Formula  Case  Theory  Result
gas-phase insertion Ni(tmeda)Cl2 + SiCl2 → Ni(SiCl3)(tmeda)Cl  tmeda: tetramethylethylenediamine  ωB97X-D3(BJ)  Ni-Cl distance (reacting bond in the first reactant) 2.21 Å; Ni-Cl Mayer bond order (reacting bond in the first reactant) 0.83; Hirshfeld charge on the Ni in the first reactant 0.28 e
intermediate of the gas-phase ligand exchange Ni(tmeda)Cl2 + AlI3 → Ni(tmeda)ClI + AlClI2  triplet, with both the old and the new bonds; tmeda: tetramethylethylenediamine  ωB97X-D3(BJ)  Ni-Cl distance (bond that the reaction breaks) 2.51 Å; Ni-Cl Mayer bond order (bond that the reaction breaks) 0.34; Al-I distance (bond that the reaction breaks) 2.53 Å; Al-I Mayer bond order (bond that the reaction breaks) 0.86; Ni-I distance (bond that the reaction forms) 2.75 Å; Ni-I Mayer bond order (bond that the reaction forms) 0.46
the gas-phase ligand exchange Ni(CH3)Cl + Al(CH3)3 → Ni(CH3)2 + Al(CH3)2Cl  -  ωB97X-D3(BJ)  Ni-Cl distance (reacting bond in the first reactant) 2.12 Å; Ni-Cl Mayer bond order (reacting bond in the first reactant) 0.97; Hirshfeld charge on the Ni in the first reactant 0.45 e; Al-C distance (reacting bond in the second reactant) 1.96 Å; Al-C Mayer bond order (reacting bond in the second reactant) 1.05; Hirshfeld charge on the Al in the second reactant 0.59 e